The band of the antisymmetric N-C stretch of CH3 bonded to N (one mode per cell) at the reacting site after the step N-H* + Mo(NtBu)2(NMe2)2 → N-Mo(NtBu)2(NMe2)* + HNMe2 on β-phase Si3N4 (0001) surface with areal densities of 6.0 NH2/nm² and 6.0 NH/nm² (1.5 nm² cell) was studied in DFT-PBEsol (remark: the product may have lower forms), where its mean bond distance of the stretching bonds equals 1.444 Å.

A Ga atom (bonded to 4 O at 1.80 to 1.84 Å) in amorphous In-Ga-Zn-O (In:Ga:Zn = 1:1:4) (defect-free, quenched sample 5) was studied in DFT (r2SCAN) (remark: such values missed their lab check; a learned potential made the glass), where its ⁷¹Ga C_Q equals -12.1 MHz and its electric field gradient asymmetry parameter equals 0.53.

Within DFT (r2SCAN), diffusion of interstitial rhodium in dinickel silicide (Pnma) (axes b < a < c) is found to have a Bader charge of Rh in the lowest-energy configuration of -0.59 e, a magnetic moment of Rh in the lowest-energy state of 0 μB, a ground-state relaxation volume of 21.5 Å³, a shortest Rh–Si interatomic distance in the most stable configuration of 2.37 Å and a shortest Rh–Ni interatomic distance in the most stable configuration of 2.65 Å.

Within DD-r²SCAN, a Lu_Hf-Sn_Hf pair in monoclinic hafnia (in its lowest form at each charge) (remark: the supercell may bias an open shell's anisotropy; not checked against measurements) is found to have a rate of change of formation energy with (001) in-plane biaxial tensile strain at charge 0 of -73 meV/% and a formation energy change per unit tensile strain under [100] uniaxial stress, defect charge 0 of -27 meV/%.

Within r²SCAN with HSE06 band edges, Ti_Al in normal spinel magnesium aluminate (with the pure elements as reservoirs) (remark: not checked against measurements) is found to have a midgap formation energy of 0.29 eV and a stable charge state q at midgap E_F of 1 e.

The V_B–H complex in niobium diboride (P6/mmm) was studied in r²SCAN+rVV10 on rescaled r²SCAN geometries (remark: not checked against measurements; the real crystal is probably full of vacancies, unlike this ideal one), where its common logarithm of the vacancy content per matrix atom that puts half of the H in H–vacancy complexes at 100 °C equals -21.9, its common logarithm of the vacancy content per matrix atom that puts half of the H in H–vacancy complexes at 400 °C equals -12.5 and its common logarithm of the vacancy content per matrix atom that puts half of the H in H–vacancy complexes at 800 °C equals -8.1.

The etch step F(g) → F (on its neighbour Ge), with none of the surface's bonds parted (the first reaction of F• near the Ge-Ge back bond of (*Ge)2GeBr2; once the site has reacted with 1 Br2) on mono-Br-terminated Ge(100)-(2×1) (one Br bonded to each dimer atom) (1.28 nm² cell) was studied in r²SCAN+rVV10 (remark: not checked against measurements; includes the strain of a crowded layer; its electronic state is in doubt; one ligand starts as a bridge to another atom), where its reaction energy with the separated reactants as the zero of energy equals -2.77 eV.

Within transition-state theory on RPBE with r²SCAN+rVV10's prefactor, a single W adatom on Mo(110) with Ga in a quarter of its top layer (remark: not checked against measurements; the added element's arrangement is assumed; the prefactor is assumed, and may be tenfold off) is found to have a per-path rate constant for adatom exchange with a surface atom at 25 °C of 4.8e-06 s⁻¹, a per-path rate constant for adatom exchange with a surface atom at 100 °C of 0.016 s⁻¹, a per-path rate constant for adatom exchange with a surface atom at 250 °C of 160 s⁻¹ and a per-path rate constant for adatom exchange with a surface atom at 400 °C of 27000 s⁻¹.

Within r²SCAN on r²SCAN+rVV10 geometries, a surface O atom (bonded to Si, and to V of the adsorbate; 0.4 Å below the adsorbate-free surface's top heavy atom) beside the adsorbed product of the step O-H* + VCl4 → O-VCl3* + HCl on α-cristobalite SiO2(101) with 4.9 single silanols per nm² (coverage 0.61 per nm²) (remark: the product may have lower forms) is found to have a ground-state Bader charge of O of -1.28 e and a q_Bader(O) with the core hole (hole charge included) of -0.80 e.

Interstitial Cr at the Frank partial of vacancy type in silicon (Fd-3m) (Burgers vector 1/3⟨111⟩, line along ⟨110⟩, fault plane (111), core structure: 5/7 ring, with every atom fourfold, one defect per 15.4 Å of line) was studied in HSE06 on r²SCAN geometries (remark: the same calculation in r2SCAN missed its lab check), where its defect–dislocation binding energy for q = +1, positive for attraction equals 0.49 eV.

Calcium diffusion via vacancies in tantalum carbide (Fm-3m) (on Ta's site, paired with a vacancy of Ta) was studied in DFT (r2SCAN) (remark: this method missed its lab check; a saddle isn't fully relaxed), where its E_a for diffusion at constant c_v equals 5.54 eV.

A Be_Al-H_i pair in aluminum nitride (charge -1, spin 1/2, about Cs symmetry, nucleus: Al with 4 N at 1.87 to 1.91 Å, 3.86 Å from the atom with the most spin, mean of 2 alike) was studied in hybrid DFT (HSE06) (remark: this charge is never the stable one), where its e²qQ/h of ²⁷Al equals -3.34 MHz, its asymmetry parameter η equals 0.60, its net spin within the atom's Voronoi cell equals 0.016 electrons, its s-projected spin magnetization within the atom's PAW sphere equals 0.005 electrons, its p-orbital spin population in the atom's PAW sphere equals 0.008 electrons and its N_d↑ − N_d↓ in the atom's PAW sphere equals 0.002 electrons.